r2SCAN run on Au2Ni3Sn2 (R-3m) finished: formation enthalpy = -0.05 eV/atom
r2SCAN run on Ag2ZnPbS4 (#82) finished: formation enthalpy = -0.39 eV/atom
SevenNet-0 (machine-learned potential) run on Mg3CuGa2Al3 (P-62m) finished: formation enthalpy = -0.15 eV/atom
LDA run on Nb4V2CN5 (#156) (remark: doubtful: it includes the strain energy of another functional's geometry) finished: formation enthalpy = -1.31 eV/atom